Computed values

According to DFT-HSE06, ZrScGe₄ (space group #216) has a lowest ω_opt(Γ) (< 0 if imaginary) of -66.05 cm⁻¹.
At the DFT-PBEsol level, NaCuAsO4 (space group I-4) shows a lowest ω_opt(Γ) (< 0 if imaginary) of 105.1 cm⁻¹.
According to DFT-r2SCAN, Ni₂ZnCa₂ (space group #71) ((100) plane strained biaxially by +0.8%) has a mean atomic volume of 19.1 Å3/atom.
According to DFT-r2SCAN, HfGe2 (space group Cmcm) (+1.5% biaxial strain in the (001) plane, other dimensions held) has a N(E) within ~0.2 eV of EF of 0.280 states/eV per atom, a strain energy of 6.412 meV/atom and a ⟨σ∥⟩ (tension positive) of 3.698 GPa.
According to DFT-HSE06, CuIrMg₄ (space group #97) (at a pressure of 10 GPa) (remark: without LO-TO splitting) has a maximum zone-center phonon frequency (no LO-TO splitting) of 352 cm⁻¹.
At the PET-OMat-S (machine-learned potential) level, ZnAuTiMg (space group #216) shows a heat of formation of -0.34 eV atom⁻¹.
At the DFT-r2SCAN level, iron pernitride (space group #58) (remark: doubtful: it relaxed to a cell whose proportions differ from the given one's by over 8%) shows a mean atomic volume of 8.0 Å3/atom.
According to WC, KHBr2 (space group R-3m) has a calculated band-gap energy of 4.68 eV.